DFT results

Sc2TaNbO8 (P2, no. 3), neutral Cu at an interstitial site, 24 atoms per supercell, pure elements as reference; optB88-vdW (remark: doubtful: it includes the strain energy of another functional's geometry); energy of formation: 3.85 eV
ε-molybdenum(VI) oxide, neutral O-site vacancy (site 2 of 3), supercell size: 32 atoms, chemical potential limit: O-rich; rVV10; energy of formation: 4.55 eV
NbPBr (P-6m2, no. 187), neutral P-on-Nb antisite (next to 6 P), referenced to the elemental phases, 24 atoms per supercell, biaxial ε∥ = -0.75% in (0001); DFT (LDA) (remark: doubtful: it includes the strain energy of another functional's geometry); energy of formation: 2.04 eV
rhombohedral BFO (R3c, no. 161), neutral Fe-site vacancy, 30 atoms per supercell, pure elements as reference; DFT-r2SCAN (remark: doubtful); energy of formation: 5.17 eV